Calculated properties

Calculations on a surface Zr atom (bonded to 6 O, and to C of the adsorbate; 1.6 Å below the adsorbate-free surface's top heavy atom) beside intact adsorbed hexafluorobutadiene on hydroxylated monoclinic ZrO2 (-111) facet with 4.5 μ-OH groups per nm² (surface coverage 0.75 nm⁻²) with HSE06 ΔSCF on r2SCAN+rVV10 geometries (remark: its lab check passed, but had no case like this; its calibration, in a metal, may not carry over; less sure for a transition metal in a compound) yield a binding energy Eb of the zirconium 3d5/2 level with respect to the vacuum level of the surface without adsorbates (calibrated to one measured line) of 185.65 eV.
Calculations on manganese incorporated on the zinc sublattice in IGZO (space group R3m) (orientationally averaged, ordered configuration, 1×10²⁰ cm⁻³ defects in the +3 charge state with 2 unpaired electrons each, without scattering by free carriers) with r2SCAN + T-matrix and Boltzmann transport (remark: this method missed its lab check on dopants that give free carriers; leaves out scattering by the defect's spin or reorientation; the real, disordered material conducts heat much less well) yield a κ_lat at 300 K with the defects modeled as pure mass disorder of 23.8 W/(m·K).
With r2SCAN+rVV10, we obtain for the short-circuited Nb(110)/Pca2_1-Hf0.5Zr0.5O2(001)/Nb(110) heterostructure (8 cation planes thick, ordered alloy, bcc Nb strained to fit the film, abrupt single-domain model, polarization counted from cubic fluorite, polarized from bottom to top, with one O moved from the film's outermost layer into the electrode at the bottom interface, one per 79 Å², neutral cell, planes counted from the interface that the polarization points away from) (remark: not checked against measurements) a local band energy relative to EF in cation plane 1, with the defect minus without of 0.12 eV, a local band energy relative to EF in cation plane 2, with the defect minus without of -0.02 eV, a local band energy relative to EF in cation plane 3, with the defect minus without of -0.05 eV, a local band energy relative to EF in cation plane 4, with the defect minus without of -0.04 eV, a local band energy relative to EF in cation plane 5, with the defect minus without of -0.03 eV and a local band energy relative to EF in cation plane 6, with the defect minus without of -0.02 eV.
With r2SCAN+rVV10, we obtain for a free-standing (110) film of 8 cation layers cut from monoclinic (P21/c) Hf0.5Zr0.5O2 (Hf and Zr in alternate planes, with 1 HF taken up on each face per 38 Å² cell) (remark: not checked against measurements) a σ_surf along the 5.27 Å cell vector (tension-positive convention) of -1.35 N/m, a transverse surface stress (90° to the 5.27 Å cell axis, tensile > 0) of 0.65 N/m and an absolute off-diagonal component of the surface stress tensor, with one axis along the 5.27 Å cell edge of 0.07 N/m.
With rev-vdW-DF2, we obtain for SiHCl2 on I-covered, Si-terminated TiSi2(111) (C54 phase, I coverage 5.9 nm⁻²) (simulation cell of 1.36 nm² in the surface plane) (remark: the surface itself rearranges; an adsorbed state may be short-lived; the layer has a lower arrangement that the search missed) a sum of net atomic Bader charges over the adsorbate of -0.13 e, a work function change upon adsorption, ΔΦ of 0.08 eV and a highest harmonic wavenumber of the adsorbate of 2151 cm-1.
Calculations on the CCCC(CF2)O* → CCCC(CF)O* + F* step on a η2-CuAl(001) slab with Al/Cu termination, Miller indices referred to axes b < c < a with optB88-vdW//rev-vdW-DF2 (remark: not checked against measurements; the surface itself rearranges) yield a reaction energy at infinite separation of the adsorbed species of -1.86 eV.
With LAK ΔSCF on r2SCAN geometries, we obtain for an O atom (neighbours Ga at 1.83 Å (which has 4 O), Ga at 1.89 Å (5 O), Ga at 2.14 Å (5 O); 1.59 Å from the defect) at an O vacancy (charge +2; the missing O was bonded to 3 Ga; nearest metals Ga at 1.4 Å, Ga at 2.0 Å, Ga at 2.3 Å, Ga at 2.7 Å and Ga at 3.3 Å) in amorphous Ga2O3 (remark: not checked against measurements; a learned potential made the glass; without the cell's charged background, about 0.2 eV higher per unit of positive charge) a ΔBE(O 1s) relative to the O mean in the defect-free film of -0.68 eV.
Calculations on the reaction RuOF4* + H* → RuOF3* + HF* on Ru(0001) precovered with 11.8 H per nm² (1.02 nm² cell) with harmonic transition-state theory on optB88-vdW//rev-vdW-DF2 (remark: the same calculation in rev-vdW-DF2 missed its lab check on clean surfaces' barriers; the barrier may be too low, as DFT didn't follow the whole path; DFT didn't follow the whole path; may be too fast, as any rise to the separated fragments isn't counted) yield a log₁₀(k1/s⁻¹), forward step, per site with θ = 1 for each adsorbed reactant, T = 200 °C of 5.1, a log₁₀(k1/s⁻¹), forward step, per site with θ = 1 for each adsorbed reactant, T = 300 °C of 6.7 and a log₁₀(k1/s⁻¹), forward step, per site with θ = 1 for each adsorbed reactant, T = 400 °C of 7.8.
With HSE06 at r2SCAN's lattice, we obtain for a complex of a hydrogen interstitial and a vacancy on the carbon sublattice in β-carborundum (3C, q = 0, C_2v) an average H–Si bond length over 2 bonds to the defect H of 1.641 Å.
Calculations on the reaction Fe* + 2 Cl* + 2 pyridine(g) → Fe vacancy + FeCl2(py)2(g) (py = pyridine) at a top Fe atom (originally bonded to 5 Cl) on FeCl2 surface with (10-14) orientation (lateral cell area of 1.50 nm²) with rev-vdW-DF2//r2SCAN+rVV10 (remark: not checked against measurements; includes a rearrangement of the surface; its electronic state is in doubt; the vacancy's form may be peculiar to r2SCAN+rVV10) yield an energy change of the overall reaction per etched atom of -0.93 eV.
Calculations on the aqueous cleavage of the Si-C bond of SiF3-CH2F (a cluster model of a low-k film, as made or after a plasma) by water (3 further explicit waters, in pure water, associative path) with PBE0-D3(BJ)/SMD//B3LYP-D4 (remark: this method missed its lab check) yield a Gibbs free energy of the reactant complex relative to the separated reactants at 25 °C of 32.3 kJ mol⁻¹, a Gibbs free energy of the first transition state (Si-O bond formation and H transfer) relative to the separated reactants at 25 °C of 42.4 kJ mol⁻¹, a relative Gibbs energy of the intermediate adduct (25 °C, separated reactants taken as zero) of 4.1 kJ mol⁻¹, a relative free energy of TS2 at 25 °C (Si-C cleavage and H transfer, separated reactants taken as zero) of 125.4 kJ mol⁻¹ and a free energy of the product complex with respect to the isolated reactants at 25 °C of -88.6 kJ mol⁻¹.
With r2SCAN+rVV10, we obtain for the reaction Si-O + H2 → Si-H + H-O of one molecule with one Si-O bond in amorphous SiO2 of low density (at one 1.62 Å bond picked as typical, with the attacked Si bonded to 4 O, and the leaving O to 2 Si at an angle of 129° to the bond, before the molecule comes) (remark: the glass is a bond-switching model) an atoms-in-molecules (AIM) charge on the Si undergoing attack of 3.26 e and a net atomic charge of the leaving O from Bader analysis of -1.62 e.
Calculations on the gas-phase dissociation P(NEtMe)2(OH)⁺ → P(NEtMe)(OH)⁺ + NEtMe with ωB97M-V//ωB97X-D3(BJ) (remark: not checked against measurements) yield a 0 K dissociation energy of 1.66 eV.
Calculations on a complex of an oxygen self-interstitial and germanium incorporated on the yttrium sublattice in cubic yttrium(III) oxide (space group Ia-3) (charge +1, C1 symmetry, further mode above the host's phonon bands: the only one, largest on an O with 1 Ge, 3 Y and 2 O as neighbours) with DFT (r2SCAN) yield a harmonic vibrational frequency of 672 cm-1.
Calculations on electron-impact cracking of HfCl4(CO) gas to HfCl4⁺ + CO + 2e⁻ with CCSD(T)//ωB97X-D3(BJ) (remark: not checked against measurements) yield a thermodynamic energy threshold E_thr at 0 K of 11.73 eV.
With optB88-vdW//rev-vdW-DF2, we obtain for the reaction Ru(tmm)(CO)2* → Ru(tmm)(CO)* + CO* on Al/Ru-terminated RuAl(110) (tmm: trimethylenemethane) (remark: this method puts whole depositions too far uphill) a reaction energy at infinite separation of the adsorbed species of -0.38 eV.
Calculations on a Ge dangling bond (backed by three Ge) with added OH near the interface of HfO2 on Ge(001) (0.4 Å into the Ge from interface 1, the upper (001) face of Ge against HfO2) with DFT (r2SCAN) (remark: one site in one model; the site was built around H, so may be tight; a lower structure may be missing; the passivant also bonds to other atoms; includes a wider rearrangement of the stack; not checked against measurements) yield a dissociation energy into the defect plus a free OH radical (positive if bound), charge 0 conserved of 3.48 eV, a binding energy (bound if positive) w.r.t. the free OH radical, p-type limit with EF at the VBM of Ge of 3.40 eV, a ΔEb (positive if bound) vs. free •OH, EF = (E_VBM + E_CBM)/2 of Ge of 3.27 eV and an energy to remove the bound OH as a free radical, with EF at the CBM of Ge of 3.13 eV.
Calculations on the reaction BH3(g) + Cl* → BH2* + HCl(g) (exchange with a surface group; the two bonds swap partners) at a surface Ge atom on chlorine-terminated Ge(111) surface (1.25 nm² slab cell) with transition-state theory on RPBE//r2SCAN+rVV10 (remark: not checked against measurements) yield a base-10 logarithm of the per-site rate (s⁻¹, per free site) of barrier crossing from the gas at 1 Torr and 300 °C of -18.3, a base-10 logarithm of the per-site rate (s⁻¹, per free site) of barrier crossing from the gas at 1 Torr and 400 °C of -15.3 and a base-10 logarithm of the per-site rate (s⁻¹, per free site) of barrier crossing from the gas at 1 Torr and 500 °C of -13.0.
With r2SCAN+rVV10, we obtain for the reaction Sn-O + CH3OH → Sn-OCH3 + H-O of one molecule with one Sn-O bond in amorphous SnO2 (at one 2.09 Å bond picked for a low product, with the attacked Sn bonded to 6 O, and the leaving O to 3 Sn at angles of 106° and 124° to the bond) (remark: this method missed its lab check on reaction energies; a learned potential made the glass; other bonds change too; the search is unsure in glasses with a metal) a reaction Gibbs energy at 25 °C and 1 bar partial pressure of each gas of 0.86 eV, a reaction Gibbs energy at 400 °C and 1 bar partial pressure of each gas of 1.66 eV and a reaction Gibbs energy at 900 °C and 1 bar partial pressure of each gas of 2.68 eV.
With hybrid DFT (HSE06), we obtain for a phosphorus vacancy near the interface of HfO2 with the In-terminated (001) surface of InP (InP side of interface 1 (upper cation-terminated (001) face, against HfO2), 8.0 Å deep, coordinated by 4 In) (remark: one site in one model; not converged with the cell's size; this method missed its lab check) a defect effective U parameter centered on charge state +2 of -0.44 eV, a defect effective U parameter centered on charge state +1 of 1.17 eV and a defect effective U parameter centered on charge state 0 of -0.23 eV.
Calculations on Re on Al's site in InAl7N8 (space group Cm) (an ordered alloy, on the 4b site with 4 N neighbours at a mean 1.90 Å) with hybrid DFT (HSE06) (remark: spin-orbit coupling matters here, and is left out; less sure for a partly filled d or f shell; a charge may not be stable; the host's gap may be too narrow) yield a (+4/+3) defect level above the top of the valence band of 0.12 eV and a (+4/+3) defect level below the bottom of the conduction band of 4.42 eV.
Calculations on an O atom (bonded to 1 Ti at 1.92 Å and 2 Zr at 2.02 to 2.27 Å; 2.8 Å from the defect's centre; 2.1 Å into the monoclinic ZrO2(010) from the electrode's outer plane) at C on N's site (in the electrode's outer plane) in a stack of monoclinic ZrO2(010) between TiN(001) electrodes with 5.5 more O per nm² with PBEsol ΔSCF on r2SCAN geometries (remark: atoms' shifts narrowly missed their lab check; one small model of the interface; the oxide's binding energies are probably too high) yield an O 1s BE (vs. EF, calibrated to one measured line) of 530.04 eV.
Calculations on a complex of a hydrogen interstitial and gallium incorporated on the magnesium sublattice in rock-salt magnesium monoxide (charge +1, spin 1/2, about C4v symmetry, nucleus: Mg with 6 O at 2.04 to 2.20 Å and 1 H at 2.28 Å, 2.28 Å from the atom with the most spin, mean of 4 alike) with DD-PBE0 on HSE06 geometries (remark: this charge is never the stable one) yield a ²⁵Mg nuclear quadrupole coupling constant of -4.08 MHz and a net spin within the atom's Voronoi cell of -0.001 electrons.
With r2SCAN ΔSCF on r2SCAN+rVV10 geometries, we obtain for a Cl atom (bonded to Ir of the surface; one of 3 alike) of reacted SnCl4 (split into ClSn (on Ir) and 3 × Cl (on Ir)) on Ir(111) slab with a p(2×2) array of O adatoms in threefold fcc positions (¼ monolayer) (surface coverage 0.98 nm⁻²) (remark: its lab check passed, but had no case like this; other products may be lower) a Cl 2p3/2 binding energy (referenced to the Fermi level, calibrated to one measured line) of 197.29 eV.